Computed values

Within HSEsol, Si_Nb in δ′-NbN (space group P63/mmc) (1/18 substitution) is found to have a DOS near EF (about ±0.4 eV) of 0.172 states/eV per atom.

Neutral Ti_Ta (site 1 of 2) in TiTa2NbC3 (space group R3m) (28 atoms per supercell) was studied in r2SCAN meta-GGA, where its DOS near EF (about ±0.4 eV) equals 0.491 states/eV per atom.

Within r2SCAN+SOC, ScAuGa (space group P-6m2) is found to have a DOS near EF (about ±0.4 eV) of 0.439 states/eV per atom.

Within HSE03, Hf3Zr2TaN6 (space group P3m1) is found to have a DOS near EF (about ±0.4 eV) of 0.240 states/eV per atom.

Si_C in MgHf2C (space group R3m) (1/7 substitution) was studied in r2SCAN meta-GGA, where its DOS near EF (about ±0.4 eV) equals 0.579 states/eV per atom.

Within TM, Pt3TeSe5 (space group Cm) is found to have a DOS near EF (about ±0.4 eV) of 0.273 states/eV per atom.

Within r2SCAN meta-GGA, Mo_V in Ti2VCN2 (space group I4/mmm) (1/5 substitution) is found to have a DOS near EF (about ±0.4 eV) of 0.410 states/eV per atom.

Within MS-PBEl, a neutral Zr vacancy (site 3 of 3) in Zr8CO3 (space group C2/m) (36-atom cell) is found to have a DOS near EF (about ±0.4 eV) of 0.625 states/eV per atom.